DFT results

Cs2SrSn2Se4 [C2/m], (010) surface, 8.5 Å film by r²SCAN+D3(BJ)-ATM (remark: doubtful: the cells may differ in a second way, such as a distortion that only some of them made, so their differences needn't come from the stated change) -> surface energy 0.38 J/m2
(10-10) Pt2Rh7 surface [No. 162], 8.1 Å thick film by PBEsol -> surface energy 2.73 J/m2
Pt2Ni [I4/mmm], (001) surface, 22.0 Å film by rVV10 -> surface energy 1.93 J/m2
SrTcO3 [C2/m], (100) surface, 6.1 Å film by r2SCAN -> surface energy 0.53 J/m2
YRh2Sn [P63/mmc], (10-10) surface, 3.8 Å film by r2SCAN -> surface energy 1.72 J/m2
(001) In2AuBa8 surface [No. 12], 15.1 Å thick film by HSE06 (remark: doubtful: it includes the strain energy of another functional's geometry) -> surface energy 0.42 J/m2
(10-11) hcp metallic silver surface, 4.4 Å thick film by PBEsol -> surface energy 1.07 J/m2; vs measured: Ag (Fm-3m): mean surface energy = 1.14 J/m² (crystal-vapour)
(110) La6CN2 surface [No. 2], 12.4 Å thick film by LDA (remark: doubtful: it includes the strain energy of another functional's geometry) -> surface energy 0.94 J/m2